Simulation summary

Crystal	Symmetry	Theory	Result	expt.
LaPd2Ga2	I4/mmm	r2SCAN meta-GGA	density 8.27 g cm⁻³; signed distance to the hull of all other phases (positive above) 35 meV atom⁻¹; cohesive energy (E_coh) 4.40 eV/atom; electronic DOS g(E_F) 0.71 per eV per atom	-
VO2	P21/c	r2SCAN+rVV10	density 4.22 g cm⁻³; signed distance to the hull of all other phases (positive above) 42 meV atom⁻¹; cohesive energy (E_coh) 6.19 eV/atom	density = 4.65 g/cm³ (monoclinic, X-ray density), cohesive energy = 5.9241 eV per atom (monoclinic, 0 K)